Simulation summary

| Crystal | Symmetry | Functional | Formation energy [eV per atom] |
|---|---|---|---|
| Pb3TeO4I2 | Amm2 | SevenNet-0 (machine-learned potential) | -1.10 |